GGA-PBEsol predicts that Y2TeSeF2 in C2/m (-0.5% biaxial strain in the (010) plane) has an average volume per atom of 22.0 A^3/atom.